* w-Al0.67Sc0.33N(0001) capacitor (Pt(111) electrodes, shorted, V = 0), 8 cation planes thick, ordered alloy with zigzag chains of the rarer cation, fcc Pt strained to fit the film, abrupt single-domain model, polarized from bottom to top, with one N vacancy in the layer of cation plane 3 from the bottom, one per 55 Å², neutral cell: r2SCAN+rVV10 (remark: not checked against measurements) distance from the emptied site to the nearest Sc (after relaxation) 2.07 Å, distance from the emptied site to the nearest N (after relaxation) 2.90 Å, distance from the emptied site to the nearest Al (after relaxation) 1.90 Å